With r2SCAN, we obtain for Sc12Co6In (space group Im-3) a calculated density of 4.60 g cm⁻³, an energy relative to competing phases of 47 meV per atom, a cohesive energy of the solid of 4.38 eV/atom and a Fermi-level density of states of 0.67 per eV per atom.
With r2SCAN, we obtain for rhombohedral GaCdSbS (space group R3m, no. 160) a calculated density of 5.13 g cm⁻³, an energy relative to competing phases of 14 meV per atom and a cohesive energy of the solid of 2.85 eV/atom.
Calculations on orthorhombic PdCa₃N (space group Pnma, no. 62) with r2SCAN yield a calculated density of 3.69 g cm⁻³, an energy relative to competing phases of 46 meV per atom, a cohesive energy of the solid of 3.79 eV/atom and a Fermi-level density of states of 0.47 per eV per atom.
With r2SCAN, we obtain for orthorhombic SnAuNa (space group Imm2, no. 44) a calculated density of 7.92 g cm⁻³, an energy relative to competing phases of 8 meV per atom, a cohesive energy of the solid of 2.96 eV/atom and a Fermi-level density of states of 0.26 per eV per atom.
Calculations on monoclinic V₈AgCa₇O₁₆ (space group C2, no. 5) with r2SCAN yield a calculated density of 4.78 g cm⁻³, an energy relative to competing phases of 112 meV per atom and a cohesive energy of the solid of 5.71 eV/atom.
With PBEsol, we obtain for Li6Ag2Sn (space group R-3m) a calculated density of 4.30 g cm⁻³, an energy relative to competing phases of 29 meV per atom and a Fermi-level density of states of 0.40 per eV per atom.
Calculations on Li4BaMg2 (space group I4/mmm) with r²SCAN+rVV10 yield a calculated density of 1.92 g cm⁻³, an energy relative to competing phases of 22 meV per atom, a cohesive energy of the solid of 1.79 eV/atom and a Fermi-level density of states of 0.65 per eV per atom.
With r²SCAN+rVV10, we obtain for rhombohedral CuSr₂O₂Cl (space group R3̄m, no. 166) a calculated density of 4.05 g cm⁻³, an energy relative to competing phases of 30 meV per atom and a cohesive energy of the solid of 4.92 eV/atom.